Ca2Ni3GaGe4 in P-4m2, neutral Ni_Ge center (site 2 of 3), 30-atom simulation cell, with respect to the elemental phases
functional: PET-OMat-S (machine-learned potential)
defect formation energy: 0.8 eV

Ta2VW3 in P4/mmm, neutral vanadium antisite on the Ta site, 24-atom simulation cell, with respect to the elemental phases
functional: DFT-r2SCAN
defect formation energy: 0.2 eV

Ni2Zn3Sn2 in P6_3/mmc, neutral Va_Zn center (9-fold site), 42-atom simulation cell, with respect to the elemental phases
functional: DFT-r2SCAN
defect formation energy: 1.1 eV

TaMoSe2Te2 in P3m1, neutral Mo vacancy (next to 3 Se and 3 Te), 36-atom cell, from the pure elements
functional: rVV10
defect formation energy: 3.2 eV

YSc3Zn8 in P3m1, neutral Zn_Sc center (next to 3 Sc, 1 Y and 12 Zn), 36-atom simulation cell, with respect to the elemental phases
functional: DFT-HSE06
remark: doubtful: it includes the strain energy of another functional's geometry
defect formation energy: 0.5 eV

TaW4Mo in P-3m1, neutral Ta_W center (next to 3 Mo and 5 W), 36-atom simulation cell, with respect to the elemental phases
functional: OFR2
remark: doubtful: it includes the strain energy of another functional's geometry
defect formation energy: -0.4 eV

Li3TaO4 in P2/c, neutral Va_Li center (site 1 of 6), 48-atom simulation cell, with respect to the elemental phases
functional: DFT-r2SCAN
defect formation energy: 5.2 eV

Cs2Sn2O3 in R-3m, neutral O vacancy, 28-atom cell, from the pure elements
functional: rVV10
remark: doubtful: it includes the strain energy of another functional's geometry
defect formation energy: 4.0 eV

GdFe5 in P6/mmm, neutral Va_Fe center (8-fold site), 36-atom host supercell, Fe-rich regime
functional: PET-OMat-S (machine-learned potential)
defect formation energy: 1.9 eV

UWB4 in Cmmm, neutral O_i center, 24-atom simulation cell, with respect to the elemental phases
functional: DFT (LDA)
remark: doubtful: it includes the strain energy of another functional's geometry
defect formation energy: -0.8 eV

Zr5RuSb3 in P6_3/mcm, neutral Ru_Zr center (7-fold site), 36-atom simulation cell, with respect to the elemental phases
functional: DFT-r2SCAN
defect formation energy: 1.4 eV

Mg15Si in P-6m2, neutral Mg vacancy (site 3 of 5), 48-atom cell, Si-rich
functional: DFT-HSE06
remark: doubtful: it includes the strain energy of another functional's geometry
defect formation energy: 0.8 eV

Hg2Zn5S6Te in R3m, neutral Va_Hg center (site 1 of 2), 42-atom simulation cell, with respect to the elemental phases
functional: DFT-r2SCAN
defect formation energy: 1.9 eV

Cs2NaVI6 in P-3m1, neutral Cs interstitial, 30-atom cell, from the pure elements
functional: PET-OMat-S (machine-learned potential)
defect formation energy: -1.7 eV

In8PAs6Sb in Fmm2, neutral P_In center (next to 4 As), 32-atom simulation cell, with respect to the elemental phases
functional: r²SCAN+D3(BJ)-ATM
remark: doubtful: it includes the strain energy of another functional's geometry
defect formation energy: 2.6 eV

SrNi2Si2N in I4/mmm, neutral Ni vacancy, 30-atom cell, from the pure elements
functional: DFT-PBEsol
defect formation energy: 2.1 eV